Calculations on YZrPt6 (P4/mmm) with hybrid DFT (HSE06) yield a V/N of 17 Å3/atom.

Calculations on SrHfO3 (Cmcm) (+2% uniaxial strain along [100]) with HSEsol yield a theoretical band gap of 4.9 eV. When unstrained SrHfO3 (cubic perovskite, Pm-3m) is measured, the band gap is 6.1 eV.